Calculations on ScSiSe (P4/nmm) with r2SCAN+rVV10 yield a bulk modulus of 89 GPa. Calculations on BaHf9N12 (C2/m) with r2SCAN+rVV10 yield a surface energy γ of the lowest-energy face in its most stable termination of 0.49 J/m^2 and a work function of the most stable termination of the lowest-energy surface of 2.66 eV.